First-principles data

[PET-OMat-S+D3(BJ) (machine-learned potential)] AgBr4In (space group P21/c, no. 14): shear modulus (Hill average) = 8.54 GPa, Young's modulus (Hill average) = 23.18 GPa, highest zone-centre vibration of the computed cell = 203.2 cm⁻¹, Poisson's ratio (Hill average) = 0.357, longitudinal speed of sound in a polycrystal = 2.715 km/s, transverse speed of sound in a polycrystal = 1.280 km/s
[Stillinger-Weber (force field)] SSe2TeZn4 (space group I-42m, no. 121): shear modulus (Hill average) = 33.49 GPa, Young's modulus (Hill average) = 87.61 GPa, highest zone-centre vibration of the computed cell = 419.3 cm⁻¹, energy of mixing from Zn2SeTe and Zn2SeS in the P-4m2 structure = 6.957 meV/atom, Poisson's ratio (Hill average) = 0.308, longitudinal speed of sound in a polycrystal = 4.860 km/s
[PET-OMat-S+D3(BJ) (machine-learned potential)] LiGaS2 (space group R3m): shear modulus (Hill average) = 18.43 GPa, Young's modulus (Hill average) = 48.70 GPa, elastic constant C11 = 89.27 GPa, elastic constant C12 = 40.26 GPa, elastic constant C13 = 22.70 GPa, elastic constant C33 = 67.95 GPa
[PBE+D3(BJ)] Br3Sb (space group C2/m, no. 12): shear modulus (Hill average) = 6.24 GPa, Young's modulus (Hill average) = 16.00 GPa, Poisson's ratio (Hill average) = 0.281
[rev-vdW-DF2] B1 PbSe: shear modulus (Hill average) = 27.75 GPa, Young's modulus (Hill average) = 70.20 GPa, elastic constant C11 = 126.3 GPa, elastic constant C12 = 11.47 GPa, elastic constant C44 = 16.25 GPa, Poisson's ratio (Hill average) = 0.265 [experiment: shear modulus = 25.9 GPa (clausthalite), Young's modulus = 64.3 GPa (polycrystal, resonant ultrasound spectroscopy), C11 = 124 GPa (300 K), C12 = 19 GPa (cubic), C44 = 15.91 GPa (298 K), Poisson's ratio = 0.28]
[SevenNet-0 (machine-learned potential)] Ba2HfO5SZr (space group Imma, no. 74): shear modulus (Hill average) = 73.05 GPa, Young's modulus (Hill average) = 186.7 GPa, highest zone-centre vibration of the computed cell = 719.7 cm⁻¹, energy of mixing from Ba2HfZrO6 and Ba2HfZrS6 in the P4/mmm structure = 42.05 meV/atom, Poisson's ratio (Hill average) = 0.278, longitudinal speed of sound in a polycrystal = 6.044 km/s
[MACE-MPA-0 (machine-learned potential)] In2N4ScY (space group R-3m, no. 166): shear modulus (Hill average) = 75.56 GPa, Young's modulus (Hill average) = 191.2 GPa, elastic constant C11 = 284.7 GPa, elastic constant C12 = 94.79 GPa, elastic constant C13 = 67.79 GPa, elastic constant C33 = 209.5 GPa
[PET-MAD-S 1.6+D3(BJ) (machine-learned potential)] Pt4Tl2Bi3I3 (space group Cm): shear modulus (Hill average) = 12.50 GPa, Young's modulus (Hill average) = 32.85 GPa, Poisson's ratio (Hill average) = 0.314
[PET-OMat-S (machine-learned potential)] N2TaV (space group P-6, no. 174): shear modulus (Hill average) = 161.7 GPa, Young's modulus (Hill average) = 411.5 GPa, elastic constant C11 = 479.2 GPa, elastic constant C12 = 224.9 GPa, elastic constant C13 = 167.7 GPa, elastic constant C33 = 648.5 GPa
[r²SCAN] Sn3PbS4 (space group Pm-3m): shear modulus (Hill average) = 32.09 GPa, Young's modulus (Hill average) = 81.50 GPa, Poisson's ratio (Hill average) = 0.270, longitudinal speed of sound in a polycrystal = 4.218 km/s, transverse speed of sound in a polycrystal = 2.368 km/s, elastic Debye temperature = 268.0 K
[PET-OMAD-S (machine-learned potential)] CGe6Si8Sn (space group Cm, no. 8): shear modulus (Hill average) = 47.82 GPa, Young's modulus (Hill average) = 120.1 GPa, highest zone-centre vibration of the computed cell = 604.0 cm⁻¹, energy of mixing from Si4Ge3Sn and Si4Ge3C in the Pm structure = 13.79 meV/atom
[r²SCAN] AlInS3 (space group R3c, no. 161): shear modulus (Hill average) = 40.65 GPa, Young's modulus (Hill average) = 106.2 GPa, elastic constant C11 = 160.4 GPa, elastic constant C12 = 75.51 GPa, elastic constant C13 = 51.90 GPa, elastic constant C33 = 146.8 GPa